First-principles data

Formula; Symmetry; System; Method; Remark; Result
Al4InAs4Sb; I-4m2; (001) in-plane biaxial strain of +2.4%; DFT (PBEsol); -; "mh* (harmonic average over directions) 0.176 m_0; E(ε) − E(0) 7.898 meV atom⁻¹; average in-plane stress (σxx + σyy)/2 (tensile > 0) 2.057 GPa"
Mo4La2O15; P21/c; (001) in-plane biaxial strain of +0.5%; DFT (PBEsol); -; "E(ε) − E(0) 0.198 meV atom⁻¹; average in-plane stress (σxx + σyy)/2 (tensile > 0) 0.450 GPa"
SnIn4C2Se; P-6m2; -; WC; -; volume 19 Å³ per atom
Au2Ni3Ti; Cmmm; in the TiPd3Au2 lattice; DFT (r2SCAN); -; density of states within about 0.2 eV of the Fermi energy 0.601 states/eV per atom
YAuO2; P63/mmc; +3% uniaxial strain along [11-20], other dimensions held; DFT (PBEsol); -; "mh* (harmonic average over directions) 0.786 m_0; E(ε) − E(0) 7.200 meV atom⁻¹; axial stress under uniaxial loading (tensile positive) 4.938 GPa"
RuTi2O6; P312; -; SevenNet-l3i5 (machine-learned potential); -; lowest zone-center optical phonon frequency (negative if imaginary) -25.09 cm^-1
Nb4Cr; I4/m; -; LAK; -; density of states within about 0.2 eV of the Fermi energy 1.207 states/eV per atom
Ru2FeAl; Fm-3m; -1.6% biaxial strain in the (110) plane; DFT-LDA; not the ground state; magnetic moment per atom 0.7 μB/atom
IrSnVS6; Cm; -; N12-SX; -; calculated minimum direct energy gap 1.027 eV
Be4Mg3S3Te4; R3m; -; hybrid DFT (HSE06); -; calculated minimum direct energy gap 1.926 eV
TaSSe; R3m; in the ReSSe lattice; rev-vdW-DF2; -; "⟨dNN⟩ 2.480 angstrom; mean bond length between the Ta site and its 6 nearest neighbours 2.502 angstrom"
Rh2USi2; Fmmm; (110)-plane biaxial strain: +2.25%, cell clamped out of plane; DFT (PBEsol); -; "⟨dNN⟩ 2.538 angstrom; minimum first-shell distance around Si 2.401 angstrom; maximum first-shell Si–neighbour separation r_max 2.420 angstrom"
Mo2Ta3Nb4; P-3m1; -; DFT-LDA; -; ΔHf -0.1 eV atom⁻¹
Al2Co3Ta; P4/mmm; -; DFT (r2SCAN); -; density of states within about 0.2 eV of the Fermi energy 0.438 states/eV per atom
PdPtFe4; F-43m; uniaxial strain ε = +2% along [001]; PBEsol+DMFT; -; calculated band gap 0.0 eV
Al2AgNi; Fm-3m; -; AM05; -; volume 14 Å³ per atom
cesium sodium scandium chloride double perovskite; Fm-3m; (001) in-plane biaxial strain of -1%; mBEEF; doubtful: the result may have an error that comes from the set-up or the analysis; CBM effective mass 3.85 m_0
zirconium triselenide; Cmcm; P = 4.5 GPa; GFN1-xTB (tight binding); -; density of states within about 0.2 eV of the Fermi energy 0.308 states/eV per atom
FeSi-type RuGe; -; -; PBEsol+DMFT; -; "largest long-lived d-shell local moment in the paramagnetic state 0.067 μ_B; max. d-shell μ_inst 1.468 μ_B"
ordered In0.5Ga0.5Se; P4/mmm; -; revTPSS; doubtful: it includes the strain energy of another functional's geometry; ΔHf -0.4 eV atom⁻¹
FeRbCl3; Pm-3m; -; PBEsol+SOC; doubtful: the average over energy may be far from the value at the Fermi level itself, and can even change the other way; density of states within about 0.4 eV of the Fermi energy 0.831 states/eV per atom
ZnPbTe2; R3m; (0001)-plane biaxial strain: +2%, cell clamped out of plane; HSE06+D3; -; lowest zone-center optical phonon frequency (negative if imaginary) 21.04 cm^-1
Zn2AlSbO6; R3; -; DFT (PBEsol); -; elastic Debye temperature θD 607.6 K
In6AlAs2Bi5; Cm; -; DFT (r2SCAN); -; volume 34 Å³ per atom